compound; space group; case; method; remark; result
orthorhombic LaFeSi2(001) surface; Cmcm, No. 63; d_slab = 6.0 Å; DFT (PBEsol); -; electron work function 3.60 eV
tetragonal Sr3AsClBr2; P4/mmm, No. 123; Se(Br), substituted fraction x = 1/8; HSE06 hybrid DFT; doubtful; "net μ_spin per cell 0.001 Bohr magnetons; highest spin moment of any atom 0.000 Bohr magnetons"
tetragonal NbFeNiGa; I-4m2, No. 119; neutral Fe(Nb), vs. pure elements, 32 atoms/cell; DFT (PBEsol); -; formation enthalpy 0.84 eV
Cs2AgVS4; Fddd; (010) surface, 17.4 Å film; HSE06 hybrid DFT; -; calculated smallest direct gap 2.011 eV
rhombohedral NiGeO3(0001) surface; R-3, No. 148; d_slab = 4.5 Å; PBEsol+DMFT; -; "largest persistent d-electron local moment in the paramagnet 1.893 Bohr magnetons; largest unscreened (instantaneous) d-shell local moment 1.928 Bohr magnetons"
monoclinic Fr2Se3; Cc, No. 9; neutral O(i), periodic cell with 30 atoms; r2SCAN0; -; "calculated maximum gap around the Fermi energy 2.596 eV; calculated HOMO-LUMO gap 2.596 eV"
tetragonal Na2MgSnSe4(100) surface; I-4, No. 82; d_slab = 13.8 Å; HISS; -; calculated energy gap 2.96 eV
Cs2Li3Br5; C2/m; (010) surface, 4.3 Å film; HISS+SOC; -; ionization potential 7.62 eV